Formula & Case & Functional & Remark & Result \\
\hline
H-covered Si$_{0.5}$Ge$_{0.5}$(001)-2×1 & reaction H* + H* → H2(g) (recombinative desorption) at the two atoms of one dimer (Si-H and Si-H), lateral cell area of 2.46 nm² & r2SCAN+rVV10 & one random arrangement of the alloy & transition-state interatomic distance of the H–H bond made in the reaction 0.96 Å; TS bond length of the shorter of the two Si–H bonds that are cleaved 1.69 Å; TS bond length of the longer of the two Si–H bonds that are cleaved 2.11 Å; lower bound on the TS imaginary frequency 832 cm^-1 \\
Si(110):H with one Si–H bond per top-layer atom & reaction Si-H* + Si2H6 → Si-SiH2(SiH3)* + H2, slab cell with a surface area of 1.25 nm² & r2SCAN+rVV10 & - & H-H separation at the saddle point (bond formed in the reaction) 1.12 Å; Si-Si separation at the saddle point (bond formed in the reaction) 2.73 Å; shorter of the two scissile silicon–hydrogen bond distances at the transition state 1.70 Å; silicon–hydrogen distance in the transition state for the longer of the two such bonds broken in the reaction 1.90 Å; lower bound on the imaginary frequency of the transition state 1442 cm^-1 \\
methylated a-SiO$_2$ (SiOCH model) with 2.8 Si-CH$_3$ and 1.4 OH per nm² & reaction O-H* + SiH(NMe2)3 → O-Si(NMe2)3* + H2 (SiH(NMe2)3 = tris(dimethylamino)silane), slab cell with a surface area of 1.45 nm² & r2SCAN+rVV10 & one patch of a glass that a learned potential made; the slab may have a lower form & H-H separation at the saddle point (bond formed in the reaction) 0.89 Å; Si–O separation at the saddle point for the bond that forms 2.13 Å; d$_{TS}$(O–H) of the bond cleaved in the reaction 1.36 Å; d$_{TS}$(Si–H) of the bond cleaved in the reaction 1.77 Å; lower bound on the imaginary frequency of the transition state 773 cm^-1 \\